DFT results

The (001) face of orthorhombic La2GeSi3 in Imm2 was studied in RPBE, where its adsorption energy of intact N2 (RPBE) equals -0.08 eV.
The (210) face of orthorhombic Co2P was studied in RPBE, where its adsorption energy of intact N2 (RPBE) equals -0.24 eV.
Within RPBE, the (001) face of monoclinic Mo5Os4Ir15 in C2/m is found to have an adsorption energy of intact N2 (RPBE) of -0.37 eV.
The (110) face of orthorhombic YNi4Si in Cmmm was studied in RPBE, where its adsorption energy of intact N2 (RPBE) equals -1.03 eV.
Within RPBE, the (10-1) surface of La6RuBi3Se2 in C2/m is found to have an adsorption energy of intact N2 (RPBE) of -0.12 eV.
Within RPBE, the (10-10) face of hexagonal Sc2GeN in P63/mmc is found to have an adsorption energy of intact N2 (RPBE) of -0.30 eV.
The (010) face of orthorhombic La7In3O2 in Cmmm was studied in RPBE, where its adsorption energy of intact N2 (RPBE) equals -0.52 eV.
The (010) face of orthorhombic CaNiZn2 in Cmcm was studied in RPBE, where its adsorption energy of intact N2 (RPBE) equals -0.18 eV.
The (001) face of tetragonal KCo2P2 in I4/mmm was studied in RPBE, where its adsorption energy of intact N2 (RPBE) equals -0.14 eV.
Within RPBE, the (110) face of orthorhombic MnFe2B in Pnma is found to have an adsorption energy of intact N2 (RPBE) of -0.57 eV.
The (001) face of triclinic Mn13Si2 in P-1 was studied in RPBE, where its adsorption energy of intact N2 (RPBE) equals -0.49 eV.
Within RPBE, the (101) surface of YCoSi in Pnma is found to have an adsorption energy of intact N2 (RPBE) of -1.04 eV.
Within RPBE, the (111) face of orthorhombic La2GaAl3 in Fmmm is found to have an adsorption energy of intact N2 (RPBE) of -0.42 eV.
Within RPBE, the (110) face of tetragonal LiTb2Ni2 in P4/mbm is found to have an adsorption energy of intact N2 (RPBE) of -1.10 eV.
Within RPBE, the (001) face of monoclinic YThSi2 in C2/c is found to have an adsorption energy of intact N2 (RPBE) of -0.64 eV.
Within RPBE, the (101) surface of YCoAl in Pnma is found to have an adsorption energy of intact N2 (RPBE) of -1.08 eV.